crystal, symmetry, theory, net spin moment [μB per atom]
KBSe3, "Cc, monoclinic", r2SCAN+rVV10, 0.00
CsCa(OH)3, "P63/m, hexagonal", r2SCAN, 0.00
GdAuAl2, Cmcm, r2SCAN, 0.00
CaCr2O4, P21/m, r2SCAN, 0.00